DFT-PBEsol run on Hf2NbVO8 in Cmm2, no. 35, -3% uniaxial strain along [100] finished: lattice parameter a = 6.476 Å, b lattice parameter = 6.705 Å, lattice parameter c = 6.286 Å, density = 7.650 g/cc, mean distance to the closest neighbouring atom = 1.980 Å, shortest O–neighbor distance in the first coordination shell = 1.934 Å
DFT-PBEsol run on AgCuPdSn in Pmm2 finished: density = 10.31 g/cc, mean distance to the closest neighbouring atom = 2.699 Å, lattice parameter a = 4.589 Å, b lattice parameter = 4.621 Å, lattice parameter c = 6.025 Å, average of the 12 shortest interatomic distances from the Pd site = 2.877 Å
SevenNet-l3i5 (machine-learned potential) run on Hf2Zr2TiSe10 in R-3m (remark: doubtful: it relaxed to a cell whose proportions differ from the given one's by over 8%) finished: formation enthalpy = -1.0 eV per atom
DFT-PBEsol run on BaMnSb2 in I4/mmm, no. 139 (remark: not the ground state) finished: net spin moment = 0.9 μ_B/atom